Within PBEsol+U, neodymium cobalt silicide (NdCoSi3) [I4mm, tetragonal] is found to have a near-Fermi-level density of states (DOS, window half-width ≈ 0.2 eV) of 0.371 states/eV per atom, an electron spin polarization in an energy window around E_F of 9.55 % and a maximum local spin moment of 2.905 μB.

YNiBi [P63/mmc] was studied in TPSS (remark: doubtful: the k-mesh, or the interpolation on it, may be too coarse), where its near-Fermi-level density of states (DOS, window half-width ≈ 0.2 eV) equals 0.436 states/eV per atom.

Within DFT (r2SCAN), the Zn-Ta-Pt compound ZnTaPt2 [Pmm2, orthorhombic] is found to have a near-Fermi-level density of states (DOS, window half-width ≈ 0.2 eV) of 0.534 states/eV per atom, an average band velocity magnitude at E_F of 5.026 10⁵ m/s, a direction-averaged ω_p of 5.351 eV and a ρ × λ (directional average) of 10.03 10⁻¹⁶ Ω m².

Within optB88-vdW, InAl3N3Sb [Pm, monoclinic] is found to have a near-Fermi-level density of states (DOS, window half-width ≈ 0.2 eV) of 0.202 states/eV per atom.

V3Mn [Cmmm] was studied in DFT (r2SCAN), where its near-Fermi-level density of states (DOS, window half-width ≈ 0.2 eV) equals 0.920 states/eV per atom and its average band velocity magnitude at E_F equals 3.862 10⁵ m/s.

the Ba-Mg-Al-Sn compound BaMgAlSn2 [I-4m2, tetragonal] was studied in DFT-PBEsol, where its near-Fermi-level density of states (DOS, window half-width ≈ 0.2 eV) equals 0.398 states/eV per atom.

aluminum carbide (Al3C) [R-3m, rhombohedral] was studied in AM05, where its near-Fermi-level density of states (DOS, window half-width ≈ 0.2 eV) equals 0.238 states/eV per atom, its average band velocity magnitude at E_F equals 8.870 10⁵ m/s, its direction-averaged ω_p equals 6.736 eV, its Drude plasma frequency for light polarized in the basal plane equals 7.300 eV, its unscreened plasma frequency along c equals 5.435 eV and its ρ × λ (directional average) equals 11.32 10⁻¹⁶ Ω m².

vanadium chromium boride (VCrB2) [Amm2, orthorhombic] (at 10 GPa) was studied in GAM, where its near-Fermi-level density of states (DOS, window half-width ≈ 0.2 eV) equals 0.515 states/eV per atom and its average band velocity magnitude at E_F equals 3.674 10⁵ m/s.

MgTaIr2 [Pmmm] was studied in MS-B86bl, where its near-Fermi-level density of states (DOS, window half-width ≈ 0.2 eV) equals 0.443 states/eV per atom and its average band velocity magnitude at E_F equals 5.640 10⁵ m/s.

Within vdW-DF3-opt2, zirconium dialuminide [P6/mmm, hexagonal] ([1-100] axis strained uniaxially by -3%) is found to have a near-Fermi-level density of states (DOS, window half-width ≈ 0.2 eV) of 0.380 states/eV per atom, an average band velocity magnitude at E_F of 6.335 10⁵ m/s and a uniaxial stress σ (positive in tension) of -5.809 GPa.

Within rVV10, CdPtSn2O6 [Cmmm] (+1.5% uniaxial strain along [001]) is found to have a near-Fermi-level density of states (DOS, window half-width ≈ 0.2 eV) of 0.077 states/eV per atom.

Mg6IrCu2 [P-3m1] was studied in WC, where its near-Fermi-level density of states (DOS, window half-width ≈ 0.2 eV) equals 0.378 states/eV per atom.

tantalum hafnium molybdenum phosphide (TaHfMo2P4) [Pmm2, orthorhombic] was studied in r2SCAN+SOC, where its near-Fermi-level density of states (DOS, window half-width ≈ 0.2 eV) equals 0.338 states/eV per atom.

the Ni-Au-Ag-In compound NiAuAgIn2 [P3m1, trigonal] was studied in HISS, where its near-Fermi-level density of states (DOS, window half-width ≈ 0.2 eV) equals 0.343 states/eV per atom.

Within DFT-PBEsol, tantalum iridium germanide (TaIrGe) [P-62m, hexagonal] (using the TaNiGe cell parameters) is found to have a near-Fermi-level density of states (DOS, window half-width ≈ 0.2 eV) of 0.779 states/eV per atom.

gallium bismuth selenide (GaBiSe4) [Cmmm, orthorhombic] was studied in hybrid DFT (HSE06) (remark: doubtful: it relaxed to a cell whose proportions differ from the given one's by over 8%), where its near-Fermi-level density of states (DOS, window half-width ≈ 0.2 eV) equals 0.538 states/eV per atom.